Simulation summary

Zr4CuC2N (space group R-3m) | r2SCAN | imaginary part of the interband dielectric function at 0.5 eV: 50 | imaginary part of the interband dielectric function at 0.75 eV: 30 | imaginary part of the interband dielectric function at 1 eV: 14 | imaginary part of the interband dielectric function at 1.25 eV: 20 | imaginary part of the interband dielectric function at 1.5 eV: 18 | imaginary part of the interband dielectric function at 2 eV: 17
Th$_5$Sc$_3$ (space group P4/mmm) | r2SCAN | perceptual lightness L*: 89 | CIE a*: 0.00 | CIELAB yellow-blue coordinate b*: -2 | C*: 2
TlAgHg$_2$Cl$_8$ (space group P$\bar{1}$) | r²SCAN+rVV10 | cell volume per atom: 26.3 Å³/atom
La$_2$Pd$_4$As$_3$P (space group P$\bar{4}$m2) | HSE06 | theoretical band gap: 0.00 eV
YAg$_2$Zn$_2$ (space group C2/m) | r2SCAN | shortest Zn–Zn distance: 2.45 Å | shortest Ag–Zn bond length: 2.64 Å | shortest Y–Zn bond length: 3.02 Å
Sc$_2$Os$_5$B$_4$ (space group Pbam) | r2SCAN (remark: metallic, and in good metals electrons carry most of the heat) | Pugh ratio (K/G): 1.83 | longitudinal speed of sound: 6.05 km/s | shear-wave speed c$_s$: 3.40 km/s | average sound velocity: 3.79 km/s | Debye temperature: 495 K | glass limit of κ$_{lat}$: 1.4 W m⁻¹ K⁻¹
CaH$_2$Cl$_6$ (space group C2/c) | r²SCAN+rVV10 | mean Bader effective charge Q$_B$ of Ca: 1.61 e | mean Bader effective charge Q$_B$ of H: 0.39 e | mean Bader effective charge Q$_B$ of Cl: -0.40 e
Yb4Cu2Sn5 (space group Pmmn) | r2SCAN | total magnetic moment per atom: 0.00 μB per atom
Sm2NiMnO6 (space group P21/c) | r²SCAN+U | cell volume per atom: 11.2 Å³/atom
Rb$_2$Cu$_3$PuF$_{12}$ (space group P$\bar{1}$) | r²SCAN+U | Pu 5f orbital occupancy per atom: 4.7 | Pu 5f-band center vs. VBM (occupied states): -2.08 eV | F 2p orbital occupancy per atom: 5.6 | F 2p-band center vs. VBM (occupied states): -4.15 eV
NbW2Mo (space group Fm-3m) | r2SCAN | Fermi-level density of states: 0.43 per eV per atom
Hf$_2$Ni$_3$Rh$_3$ (space group Pmmm) | r2SCAN | shortest Ni–Ni distance: 2.65 Å | shortest Hf–Rh bond length: 2.67 Å | shortest Ni–Rh bond length: 2.67 Å
YGa$_2$Al (space group Cmcm) | r2SCAN | σ$_{abs}$/V for a small spherical nanoparticle in water at λ = 400–700 nm: 9.5 μm²/μm³ | σ$_{abs}$/V for a small spherical nanoparticle in water at λ = 700–1350 nm: 3.3 μm²/μm³
Ca$_2$MgMoO$_6$ (space group C2/m) | r2SCAN | cell volume per atom: 11.6 Å³/atom
C₃H₁₀CdNO₇P (space group Cc, No. 9) | r²SCAN+rVV10 | Pugh ratio (K/G): 2.40 | longitudinal speed of sound: 4.66 km/s | shear-wave speed c$_s$: 2.41 km/s | average sound velocity: 2.70 km/s | Debye temperature: 392 K | glass limit of κ$_{lat}$: 1.3 W m⁻¹ K⁻¹
Ti$_3$CAs (space group Cmcm) | r2SCAN | reflectance at a wavelength of 450 nm: 43 % | reflectance at a wavelength of 550 nm: 48 % | reflectance at a wavelength of 633 nm: 51 % | reflectance at a wavelength of 650 nm: 52 %
LiSrScBr$_6$ (space group P$\bar{3}$1c) | r²SCAN+rVV10 | electron mass m* in the basal (ab) plane: 12 mₑ | effective electron mass in the c direction: 24 mₑ
RaCd2Sb2 (space group P-3m1) | r²SCAN+rVV10 | electron mass m* in the basal (ab) plane: 0.076 mₑ | effective electron mass in the c direction: 11 mₑ
yellow-phase CsSnI$_3$ (space group Pnma) | r²SCAN + spin-orbit coupling | SOC-induced valence-band spin splitting: 0.00 meV | k-linear spin-splitting coefficient of the valence band: 0.00 eV Å | spin splitting Δ$_{CB}$: 0.00 meV | k-linear conduction-band spin-splitting coefficient: 0.00 eV Å
FrCeCuS3 (space group Cmcm) | r²SCAN+rVV10 | average electron effective mass: 28.00 mₑ
BaZrAs$_2$ (space group R3m) | r²SCAN+rVV10 | real part of the dielectric constant at a wavelength of 633 nm: 2.6 | imaginary part of the dielectric function at 633 nm: 8.9
Y5Ir2O12 (space group C2/m) | r2SCAN | 11 component of the elastic stiffness tensor in Voigt notation: 289 GPa | 12 component of the elastic stiffness tensor in Voigt notation: 103 GPa | 13 component of the elastic stiffness tensor in Voigt notation: 112 GPa | 22 component of the elastic stiffness tensor in Voigt notation: 301 GPa | 23 component of the elastic stiffness tensor in Voigt notation: 106 GPa | 33 component of the elastic stiffness tensor in Voigt notation: 246 GPa
CsKMnF$_4$ (space group I4mm) | r²SCAN+U | formation energy per atom: -2.99 eV atom⁻¹
V2MoSe6 (space group C2/m) | r²SCAN+rVV10 | maximum spin moment within an atomic sphere: 0.84 μB
MgPt$_6$Al (space group P4/mmm) | r2SCAN | reflectance at a wavelength of 450 nm: 66 % | reflectance at a wavelength of 550 nm: 62 % | reflectance at a wavelength of 633 nm: 57 % | reflectance at a wavelength of 650 nm: 57 %
Au6Zn2Al (space group C2/m) | r2SCAN | average Bader volume of Au: 19.6 Å3 | average Bader volume of Zn: 11.7 Å3 | average Bader volume of Al: 6.8 Å3
C$_{26}$H$_{36}$N$_2$O$_4$ (space group P$\bar{1}$) | r²SCAN+rVV10 | 24 component of the elastic stiffness tensor in Voigt notation: -11.2 GPa | 25 component of the elastic stiffness tensor in Voigt notation: 3.7 GPa | 26 component of the elastic stiffness tensor in Voigt notation: -4.0 GPa | 34 component of the elastic stiffness tensor in Voigt notation: 1.2 GPa | 35 component of the elastic stiffness tensor in Voigt notation: 0.4 GPa | 36 component of the elastic stiffness tensor in Voigt notation: 0.6 GPa
K$_2$Pt(CN)$_4$Br$_2$ (space group P2$_1$/c) | r2SCAN | formation energy per atom: -0.28 eV atom⁻¹
MnCo$_4$Zn$_2$ (space group Cmmm) | r2SCAN | imaginary part of the interband dielectric function at 0.5 eV: 70 | imaginary part of the interband dielectric function at 0.75 eV: 41 | imaginary part of the interband dielectric function at 1 eV: 31 | imaginary part of the interband dielectric function at 1.25 eV: 26 | imaginary part of the interband dielectric function at 1.5 eV: 22 | imaginary part of the interband dielectric function at 2 eV: 20
Nb$_3$Fe$_8$Ni (space group R3m) | r2SCAN | shortest Fe–Fe distance: 2.38 Å | shortest Nb–Fe bond length: 2.74 Å | shortest Fe–Ni bond length: 2.79 Å
Ra$_3$HfSn$_2$O$_9$ (space group P$\bar{3}$m1) | r2SCAN | electron mass m* in the basal (ab) plane: 0.28 mₑ | effective electron mass in the c direction: 0.34 mₑ
TlPu$_2$F$_8$ (space group C2/m) | r²SCAN+U | formation energy per atom: -3.68 eV atom⁻¹